First-principles data

We ran r2SCAN on r2SCAN+rVV10 geometries on the adsorbed product of the step O-GaMe2* + H2O → O-GaMe(OH)* + CH4 (earlier: GaMe3 binds at O-H and loses Me as CH4) on OH-terminated α-cristobalite SiO₂(101) bearing 4.9 single Si–OH groups per square nanometer (coverage 0.61 × 10¹⁴ cm⁻²) (remark: the product may have lower forms) and found that its change in vacuum level on adsorption (after minus before) is -0.39 eV.